[PBEsol] MnPd4Cu3Ni in Fmm2, at 2 GPa: length of lattice vector a = 3.754 Å, lattice parameter b = 11.09 Å, unit cell dimension c = 11.04 Å, mass density = 10.55 g/cm^3, average nearest-neighbour interatomic distance = 2.537 Å, minimum first-shell distance around Pd = 2.509 Å
[TPSS] VNbWRu₃ in P4mm, +1.6% biaxial strain in the (001) plane: calculated energy band gap = 0.00 eV
[GLLB-SC] C₁₄H₁₂Cl₆Si₂ in P1̄ (remark: doubtful): me* = 3.78 mₑ
[r2SCAN] Mg₄CdZnS₆ in P2/m, at 2 GPa: hole eff. mass (directional harmonic avg.) = 0.776 mₑ